HSE06 hybrid DFT gives the (100) surface of Sr2Mn3As2O2 [I4/mmm] (7.8 Å film) a net magnetic moment μ of 1.49 Bohr magnetons per atom.
HSE06 hybrid DFT predicts that the tetragonal Rh₂TaMg (100) surface [I4/mmm] (6.3 Å film) has a calculated band gap of 0.00 eV.
r2SCAN meta-GGA predicts that monoclinic InSc₂Cu₃O₆ [C2/m] has a Debye temperature Θ_D from the average sound velocity of 412.2 K.
r2SCAN meta-GGA gives Cd at the Pd position (Cd_Pd) in cubic Pd₃PtFe₁₂ [Im-3m] (1 in 6) a DOS near E_F (about ±0.4 eV) of 0.852 states/eV per atom, a spin polarization near E_F of -70.42 %, a net spin magnetization integrated over the cell of 71.23 μ_B and a largest local magnetic moment (spin contribution) of 2.953 μ_B.
DFT (PBEsol) gives Al at the Si position (Al_Si) in tetragonal HfCo₂Si₂ [I4/mmm] (1 in 10) a DOS near E_F (about ±0.4 eV) of 0.550 states/eV per atom.
MACE-MPA-0 (machine-learned potential) gives the rhombohedral NiPt₃Co₃ (11-20) surface [R3m] (5.3 Å film) a surface formation energy of 2.06 J/m².
HSE06 hybrid DFT predicts that the (10-11) surface of Li2CaAg2As2 [R-3m] (7.5 Å film) (remark: doubtful: it includes the strain energy of another functional's geometry) has a surface formation energy of 0.75 J/m².
r2SCAN meta-GGA predicts that Ti4AgZn [P4/mmm] has a DOS near E_F (about ±0.2 eV) of 0.644 states/eV per atom.
Experimentally, Y2O3 (Ia-3) has a formation enthalpy of -1906 kJ/mol (298 K). r2SCAN meta-GGA gives monoclinic Y2O3 [C2/m] a formation enthalpy of -3.91 eV/atom.
DFT (PBEsol) predicts that the tetragonal Al₂PtRhLa (100) surface [P4/nmm] (6.5 Å film) (remark: doubtful) has a DOS near E_F (about ±0.2 eV) of 0.761 states/eV per atom.
DFT (PBEsol) gives Bi at the W position (Bi_W) in monoclinic AlWO₄ [C2/m] (1 in 8) a ΔE_sub of 5.25 eV.
SevenNet-0 (machine-learned potential) gives orthorhombic SnAlLiSe₄ [Imma] a K_0 of 46 GPa.
rMS-RPBEl gives a neutral Al-on-Fe antisite (site 2 of 4) in Ti3Fe8Al [P3m1] (36-atom cell, from the pure elements) (remark: doubtful: it includes the strain energy of another functional's geometry) a formation energy of -0.27 eV.
r2SCAN meta-GGA predicts that orthorhombic YGe₂ [Fddd] has a cell parameter a of 5.605 Å, a lattice constant b of 5.610 Å, a c of 16.55 Å, a volumetric mass density of 5.977 g/cc, a mean distance to the closest neighbouring atom of 2.706 Å and an Y–neighbour distance averaged over the 12 closest atoms of 3.214 Å.
rev-vdW-DF2 predicts that the monoclinic Na₂CN₂ (100) surface [C2/m] (7.1 Å film) (remark: doubtful: it includes the strain energy of another functional's geometry) has a surface formation energy of 0.73 J/m².
DFT (PBEsol) predicts that monoclinic Tl₂MgSiTe₃Se [Cm] has a m_h* (harmonic average over directions) of 0.373 mₑ, a shear modulus (VRH average) of 13.26 GPa, a Hill Young's modulus E_H of 33.99 GPa, a maximum zone-centre vibrational frequency of the computational cell of 373.8 cm-1, an energy of mixing ΔE_mix (reference states: MgTl₂SiTe₄ and MgTl₂SiSe₄, both in space group I-42m) of 4.492 meV per atom and a ν_VRH of 0.282.
r2SCAN meta-GGA predicts that monoclinic Ag₃CuLi₄Sr₄O₈ [Pm] has a formation enthalpy of -1.79 eV/atom.
DFT (PBEsol) predicts that trigonal MgSe [P3₁21] has a volume of 20.2 Å^3/atom.
r2SCAN meta-GGA predicts that a neutral vacancy on the Cd sublattice (V_Cd) (site 2 of 2) in monoclinic GaCd₂AgS₂Se₂ [Pm] (32-atom cell, from the pure elements) has a formation energy of 2.22 eV.
optB86b-vdW predicts that P at the O position (P_O) (next to 3 Ca and 3 Mg) in trigonal MgCa₂O₃ [P-3m1] (1 in 12) has a net spin magnetization integrated over the cell of 0.998 μ_B and a largest local magnetic moment (spin contribution) of 0.289 μ_B.
BEEF-vdW gives the tetragonal TaNa₂RbSe₄ (100) surface [I-42m] (3.8 Å film) a calculated E_g^dir of 1.741 eV.
SOGGA gives the (100) surface of Sr2Pt2Al3 [C2/m] (14.6 Å film) (remark: doubtful: it includes the strain energy of another functional's geometry) a surface formation energy of 1.17 J/m².
SevenNet-l3i5 (machine-learned potential) gives orthorhombic PdCoTi₂ [Cmmm] a volume of 14.6 Å^3/atom.
DFT-LDA predicts that the cubic InPt₂Sc (110) surface [Fm-3m] (11.5 Å film) (remark: doubtful) has a DOS near E_F (about ±0.2 eV) of 0.477 states/eV per atom.